First-principles data

At the r2SCAN with spin–orbit coupling level, BaYAgSe2S (Cmcm, no. 63) shows a undoped conductivity over relaxation time (900 K) of 0.00017 ×10¹⁸ per Ω m s. According to r²SCAN, MgP2 (magnesium phosphide) (Cmce, no. 64) (at 600 K) has a lattice thermal conductivity within one 100 nm grain (a) of 1.8 W/(m K), a lattice thermal conductivity within one 100 nm grain (b) of 1.4 W/(m K) and a lattice thermal conductivity within one 100 nm grain (c) of 1.6 W/(m K). At the r2SCAN+rVV10 level, Na3Tl3GeI8 (R-3m) shows a highest phonon frequency of 170 cm-1, a highest longitudinal phonon frequency at gamma of 170 cm-1, a mean phonon frequency of 74 cm-1, a Debye temperature of the mean phonon frequency of 141 K, a widest phonon gap of 13 cm-1 and a zero point energy of 13.7 meV/atom. According to r²SCAN, AgScP2O7 (C2, no. 5) (at 600 K) has a lattice thermal conductivity (a) of 1.7 W/(m K), a lattice thermal conductivity (b) of 1.2 W/(m K) and a lattice thermal conductivity (c) of 1.8 W/(m K). According to r2SCAN and HSE06, ZnRuSbO6 (P42nm, no. 102) (remark: signs depend on the cell's orientation) has a piezoelectric strain coefficient (d15) of -0.4 pC/N, a piezoelectric strain coefficient (d31) of 0.3 pC/N and a piezoelectric strain coefficient (d33) of -0.9 pC/N. According to r2SCAN+rVV10, 1T-tantalum carbosulfide has a vibrational free energy (50 K) of 55 meV/atom, a vibrational free energy (100 K) of 53 meV/atom, a vibrational free energy (200 K) of 41 meV/atom, a vibrational free energy (298 K) of 21 meV/atom, a vibrational free energy (600 K) of -79 meV/atom and a vibrational free energy (1000 K) of -269 meV/atom. According to r2SCAN+rVV10, trigonal GST427 has an energy above hull of 27 meV/atom, a cohesive energy of 3.09 eV/atom, a density of 6.34 g/cm³ and a formation energy with spin-orbit coupling of -0.058 eV/atom. In experiments on it, the density is 6.408 g/cm³ (trigonal, calculated from lattice parameters) and the formation enthalpy is -134.9 kJ/mol, or -0.10755 eV/atom (layered tetradymite-like, 298 K, silver-saturated, extrapolated from 455-505 K, EMF of galvanic cells). At the r2SCAN+rVV10 level, Ge2SeS (P21/m, no. 11) (at 600 K) shows a lattice thermal conductivity of 2.0 W/(m K), an isotopically pure lattice thermal conductivity of 2.1 W/(m K), a lattice thermal conductivity in 100 nm grains of 1.7 W/(m K), a lattice thermal diffusivity of 1.1 mm²/s, an isochoric heat capacity of 1.83 MJ/(m³ K) and a heat capacity weighted anharmonic linewidth percent of frequency of 3.1.